[rev-vdW-DF2//r²SCAN+rVV10] bare (110) face of tungsten, tetrakis(dimethylamido)hafnium adsorbed on a full inhibitor layer of N,N-dimethylaniline (bound by PhNMe2 → C8H10N* + ½ H2; 2.0 per nm²), less one molecule per cell,, 1.48 nm² cell (remark: not checked against measurements): molecular adsorption energy (negative if bound) = -0.79 eV
[r²SCAN+rVV10] adsorbate-free Cu (111) facet, Cl atom (in Cl2Mo; bonded to Mo, and to Cu of the surface; one of 2 alike) of the adsorbed product of the step MoCl3* → MoCl2* + Cl* (earlier: MoCl5 dissociates at its bond to Cl, then the fragment gives Cl to the face), coverage 1.14 per nm² (remark: the product may have lower forms): bond length Cl-Mo = 2.36 Å, bond length Cl-Cu (to the surface) = 2.48 Å, height above the adsorbate-free surface's top heavy atom = 2.6 Å
[CCSD(T)//ωB97X-D3(BJ)] the gas-phase protolysis NbCl5 + N2H4 → Nb(NH2NH)Cl4 + HCl (remark: the same calculation in ωB97M-V missed its lab check on activation energies; its basis overbinds saddles with such heavy atoms, so the barrier is probably too low): transition-state enthalpy at 298 K (relative to the separated reactants, singlet path, step 1 of 2) = -17.6 kJ/mol
[DFT (PBEsol)] 1L-NbOBr2 in the NbOI2-type phase, in a form that is antipolar, with alternate rows of cells reversed, on the polar form's lattice (remark: not checked against measurements): energy relative to the polar form = 0.7 meV per 8-atom cell